r2SCAN+rVV10 run on bare, unpassivated NiSi(010) (space group No. 62, Pnma setting, b shortest), surface Ni atom (bonded to 4 Si, and to S of the adsorbate; 0.1 Å above the adsorbate-free surface's top heavy atom) beside intact adsorbed COS, surface coverage 0.89 nm⁻² (remark: the thin slab distorts; the surface is metastable, as it has a lower form) finished: Ni-Si bond length (min) = 2.23 angstrom, maximum bond distance r_max(Ni–Si) = 2.33 angstrom, Ni–S bond length to the adsorbate = 2.40 angstrom